Computed values

When Mg3ZnO4 in Pm-3m is calculated with r²SCAN, the theoretical gap's slope with the logarithm of the volume is -5.68 eV, the gap's slope with pressure is 32.8 meV per GPa and the theoretical least direct gap's slope with the logarithm of the volume is -9.28 eV.
We ran r2SCAN+U on Co2O3 in R-3c and found that its theoretical gap's slope with the logarithm of the volume is -1.93 eV, its gap's slope with pressure is 7.0 meV per GPa and its theoretical least direct gap's slope with the logarithm of the volume is -1.78 eV.